Simulation summary

compound, symmetry, system, method, remark, result
rocksalt dysprosium monosulfide, -, -, r2SCAN meta-GGA, 4f moments left out, net magnetic moment 0.0 μB/atom
cubic Yb2ZnPb, #225, spin polarisation off, r2SCAN meta-GGA, -, shear modulus 25.2 GPa; Young's modulus 63.9 GPa
cubic DyRh4Tl3, #229, -, r2SCAN meta-GGA, 4f moments left out; the magnetic order is undecided, largest atomic moment 0.12 μB; magnetisation 0.04 T; size of the spin polarisation at Fermi level 23 %; lead of parallel spins over the best other order 2 meV per magnetic atom
triclinic Zn2Mn3RuO8, #2, -, r2SCAN meta-GGA, -, formation energy -1.8 eV/atom